Computed values

DFT-HSE06 predicts that the (101) surface of strontium yttrium copper oxide (Sr2YCu3O6) in No. 123 (film thickness 3.6 Å) has a computed energy band gap of 0.0 eV.
PET-MAD-S 1.6 (machine-learned potential) predicts that ordered LuSe0.75S0.25 in No. 221 has an atomic volume of 21 Å3/atom.
DFT-PBEsol predicts that cobalt-site nickel (NiCo) in Ta-Co compound Ta2Co in No. 140 (site fraction 1/8) has a density of electronic states g(E) within roughly 0.4 eV on either side of the Fermi level of 0.902 states/eV per atom.
DFT-r2SCAN gives In3Al4As4Sb3 in No. 8 a computed energy gap between occupied and unoccupied states of 0.047 eV.
DFT-r2SCAN predicts that Mn2SCl2 in No. 12 has a computed max. energy gap near E_F of 2.420 eV and a computed energy gap between occupied and unoccupied states of 2.420 eV.
DFT-PBEsol predicts that the (11-20) surface of Ba2Pt6SiAs in No. 166 (film thickness 6.7 Å) has a vacuum work function of 4.4 eV.
r2SCAN+SOC predicts that a neutral zirconium-site vacancy (VZr) (site 3 of 4) in hafnium zirconium titanium nitride (Hf3Zr4TiN8) in No. 8 (48-atom supercell, referenced to the pure elements) (remark: doubtful: it includes the strain energy of another functional's geometry) has an E_f of 2.5 eV.
rev-vdW-DF2 predicts that 2H-WTe2 in No. 194 has an electron band mass of 0.42 m0.
DFT-r2SCAN gives a neutral tin-site vacancy (VSn) (next to 4 Si) in SnGe2Si4 in No. 44 (28-atom supercell, referenced to the pure elements) (remark: doubtful: a label or description may not fit the structure that was computed) an E_f of 2.1 eV.
BEEF-vdW gives the La-Pd-Al compound LaPd2Al2 in No. 129 a density of electronic states g(E) within roughly 0.4 eV on either side of the Fermi level of 0.726 states/eV per atom.
DFT-PBEsol gives the (100) surface of barium nickel germanide (BaNiGe) in No. 129 (film thickness 10.3 Å) a computed energy band gap of 0.0 eV.
DFT-HSE06 predicts that titanium-site zirconium (Zr_Ti) in titanium vanadium indium carbide (TiV3In2C2) in No. 156 (site fraction 1/4) has a density of electronic states g(E) within roughly 0.4 eV on either side of the Fermi level of 0.413 states/eV per atom.